DFT results

Within r2SCAN, HfZrAl<sub>6</sub> (I4mm, #107) is found to have a magnitude of the Zr quadrupole coupling constant of 5.87 MHz and a highest NQR transition frequency for Zr of 1.76 MHz.
Within r2SCAN+rVV10, RbCuVTe<sub>3</sub> (P2<sub>1</sub>/m, #11) is found to have a magnitude of the Cu quadrupole coupling constant of 6.16 MHz, a highest NQR transition frequency for Cu of 3.19 MHz, a V<sub>zz</sub>(V) of -4.79 ×10²¹ V/m², a η<sub>Q</sub>(V) of 0.49, a magnitude of the V quadrupole coupling constant of 6.02 MHz and a highest NQR transition frequency for V of 1.26 MHz.
Ta2ZnAl (Amm2) was studied in r2SCAN, where its magnitude of the Al quadrupole coupling constant equals 6.33 MHz and its highest NQR transition frequency for Al equals 1.86 MHz.
Within r2SCAN+rVV10, CuMnIn<sub>2</sub>Se<sub>4</sub> (I-42m, #121) is found to have a magnitude of the Mn quadrupole coupling constant of 19.1 MHz, a highest NQR transition frequency for Mn of 5.73 MHz, a V<sub>zz</sub>(In) of -1.37 ×10²¹ V/m², a η<sub>Q</sub>(In) of 0.00, a magnitude of the In quadrupole coupling constant of 25.6 MHz and a highest NQR transition frequency for In of 4.26 MHz.
Within r2SCAN, La<sub>2</sub>Cu<sub>2</sub>O<sub>5</sub> (Pbam, #55) is found to have a magnitude of the Cu quadrupole coupling constant of 31.2 MHz and a highest NQR transition frequency for Cu of 15.7 MHz.
SrPdZnSn<sub>2</sub> (P4/nmm, #129) was studied in r2SCAN, where its magnitude of the Pd quadrupole coupling constant equals 52.6 MHz, its highest NQR transition frequency for Pd equals 15.8 MHz, its V<sub>zz</sub>(Zn) equals -2.82 ×10²¹ V/m², its η<sub>Q</sub>(Zn) equals 0.00, its magnitude of the Zn quadrupole coupling constant equals 8.31 MHz and its highest NQR transition frequency for Zn equals 2.49 MHz.
BaSr<sub>2</sub>Mg<sub>2</sub> (P4/mbm, #127) was studied in r2SCAN, where its magnitude of the Sr quadrupole coupling constant equals 24.1 MHz, its highest NQR transition frequency for Sr equals 3.99 MHz, its V<sub>zz</sub>(Mg) equals -0.38 ×10²¹ V/m², its η<sub>Q</sub>(Mg) equals 0.47, its magnitude of the Mg quadrupole coupling constant equals 1.85 MHz and its highest NQR transition frequency for Mg equals 0.533 MHz.
Within r2SCAN, SrAu<sub>5</sub>Ga<sub>2</sub> (Immm, #71) is found to have a magnitude of the Ga quadrupole coupling constant of 35.2 MHz and a highest NQR transition frequency for Ga of 18.0 MHz.
Mo<sub>4</sub>InGaC<sub>2</sub> (P-6m2, #187) was studied in r2SCAN, where its magnitude of the Ga quadrupole coupling constant equals 48.1 MHz, its highest NQR transition frequency for Ga equals 24.1 MHz, its V<sub>zz</sub>(C) equals 0.10 ×10²¹ V/m² and its η<sub>Q</sub>(C) equals 0.00.
Within r2SCAN, BaSrNi<sub>4</sub>Sn<sub>2</sub> (P-6m2, #187) is found to have a magnitude of the Sr quadrupole coupling constant of 57.7 MHz, a highest NQR transition frequency for Sr of 9.61 MHz, a V<sub>zz</sub>(Sn) of 20.4 ×10²¹ V/m² and a η<sub>Q</sub>(Sn) of 0.00.
HfSe4Br2Cl4 (P-1) was studied in r2SCAN+rVV10, where its magnitude of the Br quadrupole coupling constant equals 92.5 MHz and its highest NQR transition frequency for Br equals 52.8 MHz.
Within r2SCAN, LaGa<sub>2</sub>Al<sub>2</sub> (I4/mmm, #139) is found to have a magnitude of the Ga quadrupole coupling constant of 13.0 MHz, a highest NQR transition frequency for Ga of 6.50 MHz, a V<sub>zz</sub>(Al) of -1.27 ×10²¹ V/m², a η<sub>Q</sub>(Al) of 0.00, a magnitude of the Al quadrupole coupling constant of 4.51 MHz and a highest NQR transition frequency for Al of 1.35 MHz.
C<sub>12</sub>H<sub>16</sub>B<sub>2</sub>Mg (P2<sub>1</sub>/c, #14) was studied in r2SCAN+rVV10, where its magnitude of the B quadrupole coupling constant equals 3.11 MHz and its highest NQR transition frequency for B equals 1.56 MHz.
ZrBr<sub>2</sub>Cl<sub>2</sub> (P2/c, #13) was studied in r2SCAN+rVV10, where its magnitude of the Br quadrupole coupling constant equals 67.6 MHz, its highest NQR transition frequency for Br equals 35.7 MHz, its V<sub>zz</sub>(Cl) equals -6.73 ×10²¹ V/m², its η<sub>Q</sub>(Cl) equals 0.54, its magnitude of the Cl quadrupole coupling constant equals 13.3 MHz and its highest NQR transition frequency for Cl equals 6.96 MHz.
Within r2SCAN, Ba<sub>2</sub>LaRh<sub>9</sub> (R-3m, #166) is found to have a magnitude of the La quadrupole coupling constant of 57.8 MHz and a highest NQR transition frequency for La of 12.4 MHz.
Within r2SCAN, SrZnSn (P63/mmc) is found to have a magnitude of the Zn quadrupole coupling constant of 29.4 MHz, a highest NQR transition frequency for Zn of 8.83 MHz, a V<sub>zz</sub>(Sn) of -4.36 ×10²¹ V/m² and a η<sub>Q</sub>(Sn) of 0.00.